First-principles data

When the Si-terminated fluorite CoSi2(111)/B/Si-terminated fluorite CoSi2(111) junction with 8.2 B atoms/nm² (listed from the bottom up, close-packed rows parallel, the two leads twinned) is calculated with r2SCAN (remark: an idealized interface), the net Bader charge per unit area of the B is -1.0 e/nm².

We ran r2SCAN on the bcc Mo(110) / 12.5 B atoms per nm² / bcc Mo(110) junction (listed from the bottom up, close-packed rows parallel) (remark: an idealized interface) and found that its net Bader charge per unit area of the B is -10.5 e/nm².

When the bcc W(110) / 12.3 B atoms per nm² / bcc W(110) junction (listed from the bottom up, close-packed rows parallel) is calculated with r2SCAN (remark: an idealized interface), the net Bader charge per unit area of the B is -11.1 e/nm².

When the hcp Ru(0001) / 12.3 B atoms per nm² / hcp Ru(0001) junction (listed from the bottom up, close-packed rows parallel) is calculated with r2SCAN (remark: an idealized interface), the net Bader charge per unit area of the B is -0.1 e/nm².